{"compound": "strontium copper lead antimonide SrCu₂PbSb₂", "space_group": "P-3m1", "method": "PBEsol", "elastic constant C33 [GPa]": 62.45, "elastic constant C44 [GPa]": 31.03, "VRH Poisson's ratio": 0.286, "polycrystalline longitudinal elastic wave velocity vl [km s⁻¹]": 3.576, "polycrystalline transverse sound velocity [km s⁻¹]": 1.959, "Debye temperature from elastic wave velocities [K]": 223.8}
{"compound": "intermetallic Cr₈Pt", "space_group": "I4/mmm", "system": "constrained to the V₈Pt lattice", "method": "PBEsol", "elastic constant C33 [GPa]": 267.3, "elastic constant C44 [GPa]": 45.14, "VRH Poisson's ratio": 0.332, "polycrystalline longitudinal elastic wave velocity vl [km s⁻¹]": 5.187, "polycrystalline transverse sound velocity [km s⁻¹]": 2.600, "Debye temperature from elastic wave velocities [K]": 368.2}